Computed values

Task: estimate the PBEsol on HSE06 geometries result for Ga on Si's site next to interstitial Fe in diamond cubic Si (Fd-3m) (charge 0, spin 3/2, about C3v symmetry, nucleus: Si with 1 Ga at 2.33 Å and 3 Si at 2.34 Å, 4.82 Å from the atom with the most spin) (remark: the isotropic part lacks core polarization).
Answer: isotropic ²⁹Si hyperfine coupling a -3.92 MHz and axial ²⁹Si hyperfine coupling b (A∥ = a + 2b) -1.70 MHz